DFT results

[r2SCAN] Mn3B4 (space group Immm), +2% biaxial strain in the (010) plane: DOS within ~0.2 eV of EF = 0.289 states/eV per atom, spin polarization near EF = -0.02 %, max. atomic spin moment ms = 2.522 μ_B [observed: unstrained Mn3B4 (Immm): ordered moment 0.44 μB (powder, for Mn, Mn at 4(g) site, neutron diffraction)]
[PBEsol+SOC] MnB2 (space group Pmmn): DOS within ~0.2 eV of EF = 0.518 states/eV per atom, max. atomic spin moment ms = 0.365 μ_B, magnitude of the largest atomic orbital magnetic moment = 0.004 μ_B [observed: MnB2 (P6/mmm): ordered moment 2.6 μB (for Mn, 77 K)]
[r2SCAN] cubic V3InN (space group Pm-3m): DOS within ~0.2 eV of EF = 1.393 states/eV per atom
[HSE06] tetragonal LaIrPdSb2 (space group P4/nmm), lattice parameters set to LaCoPdSb2 values: DOS within ~0.2 eV of EF = 0.302 states/eV per atom
[MS-PBEl] TiTaCu5Pt (space group Pmm2), -1.2% biaxial strain in the (001) plane: DOS within ~0.2 eV of EF = 0.654 states/eV per atom
[PBEsol] orthorhombic TiNb5Ga2C2 (space group Amm2): DOS within ~0.2 eV of EF = 0.484 states/eV per atom, Hill shear modulus = 101.8 GPa, E_Hill = 261.1 GPa, Poisson's ratio (Voigt–Reuss–Hill average) = 0.283, polycrystalline P-wave velocity = 6.579 km/s, transverse acoustic velocity vT in polycrystalline form = 3.619 km/s
[r2SCAN-L] Ca2MgNi4Sn3 (space group P-4m2): DOS within ~0.2 eV of EF = 0.644 states/eV per atom
[OFR2] Ca3Ag2Ga (space group P4/mmm): DOS within ~0.2 eV of EF = 0.601 states/eV per atom